{"formula": "tetragonal TiO(C4O4)", "sg": "P4", "xc": "r²SCAN+rVV10", "calculated least direct gap [eV]": 2.09}